Compound, Case, Functional, Remark, Elastic stiffness C44 [GPa], Elastic stiffness C55 [GPa], Elastic stiffness C66 [GPa]
"tin-doped HfO2 in the polar Pca2_1 phase, Sn on 6.25% of cation sites", "ε_biax = 0%, (001) film, one Hf30Sn2O64 SQS, monodomain, axes: 1 long, 3 along P (P = 0 in fluorite)", DFT (LDA), not checked against measurements, 96, 97, 141
6.25 cat% La-doped polar orthorhombic HfO2 (Pca21) with charge-compensating vacancies on 1.56% of the oxygen sites and dopants sequentially filling neighboring cation layers perpendicular to the c axis, "fully relaxed (zero stress), Hf30La2O63 supercell, single ferroelectric domain, Voigt axes 1 ∥ long lattice vector and 3 ∥ P counted from fluorite", r2SCAN+rVV10, not checked against measurements, 90, 90, 125
"HfO2:(Ba,W) in the polar Pca2₁ phase, on 3.12% and 3.12% of cation sites respectively", "mechanically free, single Hf30BaWO64 SQS, monodomain, long axis as 1, polarization as 3, sign of P taken from the fluorite reference", r2SCAN+rVV10, not checked against measurements, 92, 88, 127
"tin-doped ZrO2 in the polar Pca2_1 phase, Sn on 6.25% of cation sites", "ε_biax = -2%, (111) film, one Zr30Sn2O64 SQS, monodomain, axes: 1 long, 3 along P (P = 0 in fluorite)", DFT (LDA), not checked against measurements, 90, 100, 138
"Hf0.5Zr0.5O2:(Sr,W) in the polar Pca2₁ phase, on 6.25% and 6.25% of cation sites respectively", "mechanically free, single Hf14Zr14Sr2W2O64 SQS, monodomain, long axis as 1, polarization as 3, sign of P taken from the fluorite reference", DFT (LDA), not checked against measurements, 83, 84, 121
polar orthorhombic (Pca21) Hf0.5Zr0.5O2 with Al on 6.25% of the cation sites and P on 6.25% of the cation sites, "stress-free, one quasi-random Hf14Zr14Al2P2O64 cell, single domain, axis 1 the long one and 3 along the polarization as counted from fluorite", r2SCAN+rVV10, not checked against measurements, 79, 70, 88
"Hf0.5Zr0.5O2:(Al,Mo) in the polar Pca2₁ phase, on 12.5% and 6.25% of cation sites respectively", "mechanically free, single Hf13Zr13Al4Mo2O64 SQS, monodomain, long axis as 1, polarization as 3, sign of P taken from the fluorite reference", r2SCAN+rVV10, not checked against measurements, 68, 44, 88
polar orthorhombic (Pca21) ZrO2 with V on 6.25% of the cation sites and N on 3.12% of the anion sites, "stress-free, one quasi-random Zr30V2O62N2 cell, single domain, axis 1 the long one and 3 along the polarization as counted from fluorite", DFT-PBEsol, not checked against measurements, 75, 69, 107
Gd-doped polar orthorhombic Hf0.75Zr0.25O2 (Pca2₁) with Gd on 6.25% of cation sites and charge-compensating vacancies on 1.56% of O sites, "mechanically free, single Hf23Zr7Gd2O63 SQS, monodomain, long axis as 1, polarization as 3, sign of P taken from the fluorite reference", DFT-PBEsol, not checked against measurements, 83, 78, 114
"ZrO2:(Mg,Ta) in the polar Pca2₁ phase, on 6.25% and 12.5% of cation sites respectively", "mechanically free, single Zr26Ta4Mg2O64 SQS, monodomain, long axis as 1, polarization as 3, sign of P taken from the fluorite reference", DFT (LDA), not checked against measurements, 81, 85, 122
K-doped polar orthorhombic Hf0.5Zr0.5O2 (Pca2₁) with K on 6.25% of cation sites and charge-compensating vacancies on 4.69% of O sites, "mechanically free, single Hf15Zr15K2O61 SQS, monodomain, long axis as 1, polarization as 3, sign of P taken from the fluorite reference", r2SCAN+rVV10, not checked against measurements; a more distorted form of the stress-free polar phase is lower, 81, 79, 104
polar orthorhombic (Pca21) Hf0.5Zr0.5O2 with Sr on 6.25% of the cation sites and Ta on 12.5% of the cation sites, "stress-free, one quasi-random Hf13Zr13Ta4Sr2O64 cell, single domain, axis 1 the long one and 3 along the polarization as counted from fluorite", hybrid DFT (HSE06), not checked against measurements, 82, 63, 104
"polar orthorhombic (Pca21) Hf0.5Zr0.5O2 with Gd on 6.25% of the cation sites, Ge on 3.12% of the cation sites and compensating vacancies on 1.56% of the O sites", "stress-free, one quasi-random Zr15Hf14Gd2GeO63 cell, single domain, axis 1 the long one and 3 along the polarization as counted from fluorite", DFT (LDA), not checked against measurements, 73, 70, 114
polar orthorhombic (Pca21) HfO2 with Ca on 6.25% of the cation sites and Ta on 12.5% of the cation sites, "stress-free, one quasi-random Hf26Ta4Ca2O64 cell, single domain, axis 1 the long one and 3 along the polarization as counted from fluorite", r2SCAN+rVV10, "not checked against measurements; the atoms moved further after the cell was relaxed, which leaves some stress", 92, 91, 133